First-principles data

Q: What does DFT-r2SCAN give for ZnO (zinc oxide) (P6₃mc, no. 186) (wurtzite, equibiaxial tensile strain in the (0001) plane, out-of-plane stress relaxed)?
A: The small-strain biaxial modulus is 227 GPa.